ZrO₂ in Pbcn, neutral vacant oxygen site, supercell size: 24 atoms, chemical potential limit: Zr-rich
functional: PET-OMat-S+D3(BJ) (machine-learned potential)
defect formation energy: 1.35 eV

1T-PtSe₂, two-dimensional structure, 3-layer slab
functional: PBE+D3(BJ)
cleavage energy: 0.72 J/m2

BiSbSeTe₂ in R3m, two-dimensional structure, 1-layer slab
functional: PET-OMAD-S+D3(BJ) (machine-learned potential)
energy of formation: -0.11 eV/atom

Al3GaTe2Se2 in P3m1
functional: LDA
volume: 26.5 Å³/atom

AlN, sheet
functional: PBE+D3
highest zone-centre vibration of the computed cell: 863.5 cm⁻¹

HfSeTe in P3m1, sheet, 5 layers
functional: PBE+D3(BJ)
density of states within about 0.2 eV of the Fermi level: 0.217 states/eV per atom

Ge₃Si₃N₈ in R-3m, gallium incorporated on the germanium sublattice (6-fold site), site fraction 1/6
functional: PBEsol
lattice constant a: 5.645 Å
lattice constant c: 13.88 Å
mean distance from the doped site to its 6 nearest neighbours: 2.005 Å
change in volume per atom: 0.466 %

TaNbP₂ in Cm
functional: PET-OMat-S (machine-learned potential)
volume: 16.0 Å³/atom